Calculated properties

[r²SCAN+SOC] Zr3WN6 (Cmc21), negative charge carriers (e⁻): highest power factor over relaxation time (300 K) = 9.5 ×10¹⁰ W/(m K² s), highest power factor over relaxation time (600 K) = 25 ×10¹⁰ W/(m K² s), highest power factor over relaxation time (900 K) = 35 ×10¹⁰ W/(m K² s)
[HSE06+SOC] cinnabar-type mercury selenide, p-type conduction: Seebeck coefficient at 900 K (doping 1e+18 per cm³) = 734 μV/K, Seebeck coefficient at 900 K (doping 1e+19 per cm³) = 538 μV/K, Seebeck coefficient at 900 K (doping 1e+20 per cm³) = 340 μV/K, Seebeck coefficient at 900 K (doping 1e+21 per cm³) = 152 μV/K
[r²SCAN+U+rVV10] MoN2F4 (P-1): calculated band gap = 1.9 eV
[r²SCAN+SOC] neodymium scandate (Pnma), p-type conduction: Seebeck coefficient at 300 K (doping 1e+18 per cm³) = 695 μV/K, Seebeck coefficient at 300 K (doping 1e+19 per cm³) = 497 μV/K, Seebeck coefficient at 300 K (doping 1e+20 per cm³) = 306 μV/K, Seebeck coefficient at 300 K (doping 1e+21 per cm³) = 143 μV/K
[r²SCAN] BaSr2O3 (P-3m1): mean linear thermal expansion (1000 K) = 14.4 ppm/K
[HSE] YbClF (P4/nmm): electronic permittivity = 3.22, refractive index = 1.79, birefringence = 0.045, reflectance below the gap = 0.081, electronic polarisability = 5.23 Å³ per formula unit
[HSE06+SOC] Sr2CaMoO6 (Fm-3m), p-type conduction: Seebeck coefficient at 300 K (doping 1e+18 per cm³) = 738 μV/K, Seebeck coefficient at 300 K (doping 1e+19 per cm³) = 540 μV/K, Seebeck coefficient at 300 K (doping 1e+20 per cm³) = 344 μV/K, Seebeck coefficient at 300 K (doping 1e+21 per cm³) = 162 μV/K
[r²SCAN+U] NiPt(BO3)2 (R-3): mean phonon frequency (Ni) = 222 cm-1, mean phonon frequency (Pt) = 207 cm-1, mean phonon frequency (B) = 898 cm-1, mean phonon frequency (O) = 563 cm-1
[r²SCAN] boron (Pnnm), temp. 600 K: median free path (heat carriers) = 46 nm, median speed (heat carriers) = 8.9 km/s, median lifetime (heat carriers) = 4.3 ps
[r²SCAN+U] Sr4Mn3O10 (Cmce), temp. 600 K: lattice thermal conductivity within one 100 nm grain (a) = 1.6 W/(m K), lattice thermal conductivity within one 100 nm grain (b) = 0.96 W/(m K), lattice thermal conductivity within one 100 nm grain (c) = 1.4 W/(m K)
[r²SCAN] LaPdIn2 (Cmcm): phonon-limited resistivity at 300 K = 78 μΩ cm
[HSE06+SOC] HgCdTe2 (Cm), negative charge carriers (e⁻): Seebeck coefficient at 600 K (doping 1e+18 per cm³) = -216 μV/K, Seebeck coefficient at 600 K (doping 1e+19 per cm³) = -83 μV/K